Computed values

CaNi2P2 (space group #139) / PBE / density: 5.06 g/cm³ / energy above competing phases: -65 meV/atom / cohesive energy: 4.55 eV/atom / states at Fermi level: 0.43 per eV per atom
Na5CoO2(CO3) (space group #25) / r2SCAN / density: 2.50 g/cm³ / energy above competing phases: 35 meV/atom / cohesive energy: 4.20 eV/atom
CaMn(BO3)2 (space group #148) / r²SCAN+U / density: 3.52 g/cm³ / energy above competing phases: 11 meV/atom
Cs2Sn3Se7 (space group P1) / r²SCAN+rVV10 / density: 4.81 g/cm³ / energy above competing phases: 36 meV/atom / cohesive energy: 3.32 eV/atom [measured: Cs2Sn3Se7 (monoclinic, C2/c): density = 3.6 g/cm³ (single crystal, X-ray density)]
lithium manganese oxide (LiMn2O4) (space group #74) / r²SCAN+U / largest atomic moment: 3.33 μB / magnetisation: 0.00 T / lead of parallel spins over the best other order: -10 meV per magnetic atom
AgBi2AuSe4 (space group #15) / HSE06 / calculated band gap: 1.32 eV
SrCaPb (space group #62) / r2SCAN / formation energy: -0.76 eV/atom
NiAs-type nickel(II) telluride / r2SCAN / calculated band gap: 0.00 eV